{"compound": "Zr3SiSe", "space_group": "Cmcm", "system": "+1.6% biaxial strain in the (001) plane", "method": "DFT-r2SCAN", "density of states within about 0.2 eV of the Fermi energy [states/eV per atom]": 0.534, "energy relative to the unstrained structure [meV per atom]": 5.046, "half-trace of the in-plane stress tensor (compression negative) [GPa]": 2.260}
{"compound": "MgHg5Se4Te2", "space_group": "P31m", "method": "DFT-HSE06", "calculated direct band gap [eV]": 0.330}
{"compound": "perovskite LuLaO3", "system": "+2% biaxial strain in (001), no Poisson relaxation", "experimental value": "unstrained LuLaO3 (perovskite, Pnma): optical gap = 5.6 eV", "method": "PBEsol+D3(BJ)", "calculated VBM–CBM gap [eV]": 4.15}
{"compound": "TiMoSiGe3", "space_group": "C2", "method": "DFT-HSE06", "density of states within about 0.2 eV of the Fermi energy [states/eV per atom]": 0.252, "Voigt–Reuss–Hill shear modulus [GPa]": 107.1, "E_Hill [GPa]": 261.2, "Poisson's ratio νH in the Hill approximation": 0.220, "polycrystalline longitudinal elastic wave velocity vl [km/s]": 6.418, "polycrystalline transverse sound velocity [km/s]": 3.846}
{"compound": "EuAs2O4I", "space_group": "P4/mmm", "method": "MACE-MPA-0 (machine-learned potential)", "cell volume per atom [Å^3/atom]": 15.7}
{"compound": "IrCdNaH6", "space_group": "F-43m", "method": "DFT-r2SCAN", "CBM effective mass [m₀]": 0.57}
{"compound": "SnPt2S4Se2", "space_group": "P3m1", "system": "+1.5% uniaxial strain along [1-100]", "method": "rVV10", "lowest optical phonon frequency at Γ (imaginary shown as negative) [cm^-1]": 26.14}
{"compound": "NiPtMo2", "space_group": "Pmm2", "method": "DFT-HSE06", "remark": "doubtful: it includes the strain energy of another functional's geometry", "enthalpy of formation [eV/atom]": -0.11}
{"compound": "PdCoSi", "space_group": "F-43m", "system": "keeping the IrPdSi lattice", "method": "SCAN", "density of states within about 0.2 eV of the Fermi energy [states/eV per atom]": 0.470, "Fermi-surface average of vF [10⁵ m/s]": 5.709, "degree of spin polarisation around EF [%]": -43.00, "largest single-site spin moment (m_max) [μ_B]": 0.687}
{"compound": "Au4Mg2Se5S3", "space_group": "P1", "method": "DFT-PBEsol", "compression modulus [GPa]": 63}
{"compound": "Cu7Si", "space_group": "Fm-3m", "system": "uniaxial strain ε = -0.5% along [110]", "method": "DFT-PBEsol", "calculated VBM–CBM gap [eV]": 0.00}
{"compound": "CoSrO6I", "space_group": "P312", "method": "DFT-r2SCAN", "remark": "without LO-TO splitting", "top zone-centre optical mode [cm^-1]": 708}
{"compound": "ScCsS2", "space_group": "C2/c", "method": "DFT-r2SCAN", "CBM effective mass [m₀]": 1.46}
{"compound": "Au2TiNb2", "space_group": "I4/mmm", "method": "LAK", "enthalpy of formation [eV/atom]": -0.10}
{"compound": "In4NP2Sb", "space_group": "P3m1", "method": "TM", "enthalpy of formation [eV/atom]": 0.09}
{"compound": "SnCs2BrCl3I2", "space_group": "Fmm2", "system": "ε_biax = +2% in the (100) plane", "method": "DFT-HSE06", "calculated VBM–CBM gap [eV]": 1.88}